r²SCAN predicts that a free-standing (111) slab, 0.74 nm thick, of cubic NiAl (#221) (9 atomic layers thick, Al-terminated top and bottom, top side covered with 7.1 ordered F adatoms per nm², current in the [10-1] direction at 300 K) (remark: not checked against measurements) has a conductance per unit width in the ballistic limit of 8.40 G₀/nm, a conductance per unit cross-section in the ballistic limit of 0.875 ×10¹⁵ S/m², a ballistic conductance per unit area normalised by its bulk value of 0.851, an electrical conductivity normalized to the bulk value for the same constant relaxation time of 0.791 and a G_bal/G_bal,clean along the same crystal direction of 0.911.
RPBE on rescaled r2SCAN geometries gives a free-standing (110) slab, 0.63 nm thick, of cubic RhAl (#221) (3-atomic-layer slab, ordered H adsorption on the top side at a coverage of 8 × 10¹⁴ atoms/cm², conduction along [001] at 300 K) (remark: not checked against measurements) a Sharvin conductance per unit width with EF shifted by -0.2 eV of 6.14 G₀/nm, a Sharvin conductance per unit width with EF shifted by -0.1 eV of 5.95 G₀/nm, a Sharvin conductance per unit width with EF shifted by +0.1 eV of 5.91 G₀/nm and a Sharvin conductance per unit width with EF shifted by +0.2 eV of 5.69 G₀/nm.
RPBE on rescaled r2SCAN geometries gives a free-standing 1.12 nm thick (10-10) film of MoP (P-6m2) (8 atomic layers, unlike faces with the top one P-terminated, with 9.7 F atoms/nm² adsorbed in an ordered layer on the top face, 300 K, current along [1-210]) (remark: not checked against measurements) a Sharvin conductance per unit width with EF shifted by -0.2 eV of 8.65 G₀/nm, a Sharvin conductance per unit width with EF shifted by -0.1 eV of 8.12 G₀/nm, a Sharvin conductance per unit width with EF shifted by +0.1 eV of 8.07 G₀/nm and a Sharvin conductance per unit width with EF shifted by +0.2 eV of 8.17 G₀/nm.
r²SCAN gives a free-standing (010) slab, 0.62 nm thick, of orthorhombic TiSi2 (#70) ([10-1] transport at 300 K, thickness of 9 atomic layers, both outermost layers Si, each 0.72 Å from the subsurface Ti layer as cut, lattice parameters ordered a < b < c) (remark: not checked against measurements) a Sharvin conductance per unit width with EF shifted by -0.2 eV of 3.17 G₀/nm, a Sharvin conductance per unit width with EF shifted by -0.1 eV of 3.46 G₀/nm, a Sharvin conductance per unit width with EF shifted by +0.1 eV of 3.85 G₀/nm and a Sharvin conductance per unit width with EF shifted by +0.2 eV of 3.49 G₀/nm.
PBEsol on rescaled r2SCAN geometries predicts that a free-standing 1.16 nm thick (100) film of Ir (Fm-3m) (6 atomic layers, with 6.7 H atoms/nm² adsorbed in an ordered layer on the top face, 300 K, current along [001]) (remark: not checked against measurements) has a Sharvin conductance per unit width with EF shifted by -0.2 eV of 22.3 G₀/nm, a Sharvin conductance per unit width with EF shifted by -0.1 eV of 21.1 G₀/nm, a Sharvin conductance per unit width with EF shifted by +0.1 eV of 20.9 G₀/nm and a Sharvin conductance per unit width with EF shifted by +0.2 eV of 21.7 G₀/nm.
PBEsol on rescaled r2SCAN geometries gives a free-standing 0.44 nm thick (100) film of CoSi2 (Fm-3m) (3 atomic layers, both faces Si-terminated, 300 K, current along [011]) (remark: not checked against measurements) a Sharvin conductance per unit width with EF shifted by -0.2 eV of 7.61 G₀/nm, a Sharvin conductance per unit width with EF shifted by -0.1 eV of 7.75 G₀/nm, a Sharvin conductance per unit width with EF shifted by +0.1 eV of 8.10 G₀/nm and a Sharvin conductance per unit width with EF shifted by +0.2 eV of 7.99 G₀/nm.
PBEsol on rescaled r2SCAN geometries gives a free-standing (100) slab, 1.02 nm thick, of cubic Al3Sc (#221) (5 atomic layers thick, Al-terminated top and bottom, top side covered with 6 ordered F adatoms per nm², current in the [011] direction at 300 K) (remark: not checked against measurements) a Sharvin conductance per unit width with EF shifted by -0.2 eV of 5.72 G₀/nm, a Sharvin conductance per unit width with EF shifted by -0.1 eV of 5.27 G₀/nm, a Sharvin conductance per unit width with EF shifted by +0.1 eV of 4.64 G₀/nm and a Sharvin conductance per unit width with EF shifted by +0.2 eV of 5.87 G₀/nm.
PBEsol + non-self-consistent spin-orbit coupling on rescaled r2SCAN geometries gives a free-standing (100) slab, 1.24 nm thick, of cubic Au (#225) (6 monolayers, 300 K, transport along [011]) (remark: not checked against measurements) a conductance per unit width in the ballistic limit of 13.4 G₀/nm, a conductance per unit cross-section in the ballistic limit of 0.847 ×10¹⁵ S/m², a ballistic conductance per unit area normalised by its bulk value of 0.924 and an electrical conductivity normalized to the bulk value for the same constant relaxation time of 0.834.
r²SCAN predicts that a free-standing (0001) slab, 4.97 nm thick, of hexagonal WC (#187) (conduction along [11-20] at 300 K, 35 layers of atoms, each face ending in tungsten) (remark: not checked against measurements) has a conductance per unit width in the ballistic limit of 18.4 G₀/nm, a conductance per unit cross-section in the ballistic limit of 0.287 ×10¹⁵ S/m², a ballistic conductance per unit area normalised by its bulk value of 1.09 and an electrical conductivity normalized to the bulk value for the same constant relaxation time of 1.06.
PBEsol + non-self-consistent spin-orbit coupling on rescaled r2SCAN geometries gives a free-standing (100) slab, 3.13 nm thick, of cubic RuAl (#221) (conduction along [010] at 300 K, 21 layers of atoms, each face ending in aluminum) (remark: not checked against measurements) a conductance per unit width in the ballistic limit of 44.6 G₀/nm, a conductance per unit cross-section in the ballistic limit of 1.11 ×10¹⁵ S/m², a ballistic conductance per unit area normalised by its bulk value of 0.875 and an electrical conductivity normalized to the bulk value for the same constant relaxation time of 0.826.
r²SCAN gives a free-standing 1.79 nm thick (100) film of Cu (Fm-3m) (10 atomic layers, 300 K, current along [011]) (remark: not checked against measurements) a Sharvin conductance per unit width with EF shifted by -0.2 eV of 25.5 G₀/nm, a Sharvin conductance per unit width with EF shifted by -0.1 eV of 26.1 G₀/nm, a Sharvin conductance per unit width with EF shifted by +0.1 eV of 27.4 G₀/nm and a Sharvin conductance per unit width with EF shifted by +0.2 eV of 27.7 G₀/nm.
r²SCAN gives a free-standing (111) slab, 1.76 nm thick, of cubic Rh (#225) (8-atomic-layer slab, ordered H adsorption on the top side at a coverage of 8 × 10¹⁴ atoms/cm², conduction along [10-1] at 300 K) (remark: not checked against measurements; magnetic here, unlike the bulk, perhaps spuriously; functionals differ widely on its moments) a Sharvin conductance per unit width with EF shifted by -0.2 eV of 38.6 G₀/nm, a Sharvin conductance per unit width with EF shifted by -0.1 eV of 37.5 G₀/nm, a Sharvin conductance per unit width with EF shifted by +0.1 eV of 37.5 G₀/nm and a Sharvin conductance per unit width with EF shifted by +0.2 eV of 36.2 G₀/nm.
PBEsol on rescaled r2SCAN geometries gives a free-standing 1.2 nm thick (110) film of TiN (Fm-3m) (8 atomic layers, 300 K, current along [1-10]) (remark: not checked against measurements) a conductance per unit width in the ballistic limit of 11.7 G₀/nm, a conductance per unit cross-section in the ballistic limit of 0.764 ×10¹⁵ S/m², a ballistic conductance per unit area normalised by its bulk value of 0.602 and an electrical conductivity normalized to the bulk value for the same constant relaxation time of 0.336.
PBEsol on rescaled r2SCAN geometries predicts that a free-standing (001) slab, 3.06 nm thick, of orthorhombic NiSi (#62) (atomic layers: 44, termination: Si on Ni (both faces), unrelaxed first interlayer spacing: 0.59 Å, temperature: 300 K, current direction: [100]) (remark: not checked against measurements; a slightly lower magnetic state may exist) has a Sharvin conductance per unit width with EF shifted by -0.2 eV of 19.2 G₀/nm, a Sharvin conductance per unit width with EF shifted by -0.1 eV of 20.9 G₀/nm, a Sharvin conductance per unit width with EF shifted by +0.1 eV of 22.1 G₀/nm and a Sharvin conductance per unit width with EF shifted by +0.2 eV of 24.9 G₀/nm.
PBEsol on rescaled r2SCAN geometries predicts that a free-standing (100) slab, 1.12 nm thick, of orthorhombic PtSi (#62) (atomic layers: 16, termination: Si on Pt (both faces), unrelaxed first interlayer spacing: 0.96 Å, temperature: 300 K, current direction: [010]) (remark: not checked against measurements) has a conductance per unit width in the ballistic limit of 6.15 G₀/nm, a conductance per unit cross-section in the ballistic limit of 0.427 ×10¹⁵ S/m², a ballistic conductance per unit area normalised by its bulk value of 0.982 and an electrical conductivity normalized to the bulk value for the same constant relaxation time of 0.954.
PBEsol on rescaled r2SCAN geometries predicts that a free-standing 3.94 nm thick (100) film of Mo (Im-3m) (25 atomic layers, 300 K, current along [001]) (remark: not checked against measurements) has a conductance per unit width in the ballistic limit of 42.7 G₀/nm, a conductance per unit cross-section in the ballistic limit of 0.847 ×10¹⁵ S/m², a ballistic conductance per unit area normalised by its bulk value of 0.645 and an electrical conductivity normalized to the bulk value for the same constant relaxation time of 0.452.